Calculated properties

At the DFT (r2SCAN) level, TiSiC2 (R3m, rhombohedral) shows a B_0 of 191 GPa.